formula & space group & case & theory & calculated energy gap [eV] \\
\hline
triclinic ZnInGaSe3Te & P1, no. 1 & ordered, space group P1, 100% unlike pairs & HSE06 & 1.96 \\
monoclinic GeSnO4 & C2, no. 5 & at 5 gigapascals & LDA & 1.39 \\